First-principles data

[HSEsol] RuRhAl2 (space group Fm-3m), (110)-oriented surface, t_film = 8.4 Å: calculated E_g = 0.00 eV
[r²SCAN] RuPt4Pd (space group P4/mmm), (110)-oriented surface, t_film = 7.7 Å: mean distance to the closest neighbouring atom = 2.654 Å, slab thickness d between the centres of the outermost atoms = 5.964 Å, minimum atomic pair distance r_min = 2.544 Å